{"compound": "LiCoP3O9", "space_group": "P1", "method": "r²SCAN+U", "volume [Å³ per atom]": 11.1}
{"compound": "zirconium nitride bromide", "space_group": "R-3m", "method": "diffusion Monte Carlo on cohesion (with LDA's fixed nodes)", "cohesive energy by diffusion Monte Carlo [eV per atom]": 5.99}
{"compound": "AgCrF5", "space_group": "Pmmm", "method": "r²SCAN+U", "volume [Å³ per atom]": 13.9}
{"compound": "BiAuTe2", "space_group": "P3m1", "method": "r²SCAN+rVV10", "bulk modulus [GPa]": 57}
{"compound": "Ac1 N1 O2 Si1", "space_group": "C2", "method": "DFT-r2SCAN", "volume [Å³ per atom]": 15.3}
{"compound": "Ge1 Mn2 Rh1", "space_group": "P4/mmm", "method": "DFT-r2SCAN", "volume [Å³ per atom]": 14.1}
{"compound": "TlCl", "space_group": "P213", "method": "r²SCAN+rVV10", "bulk modulus [GPa]": 9, "experiment": "TlCl (cubic, Pm-3m): bulk modulus 23.6 GPa (single crystal, 293 K, from single-crystal elastic constants)"}
{"compound": "lithium manganese silicate", "space_group": "Cmc2_1", "method": "r²SCAN+U", "largest atomic moment [μB]": 4.05, "magnetisation [T]": 0.00, "lead of parallel spins over the best other order [meV per magnetic atom]": -1.8}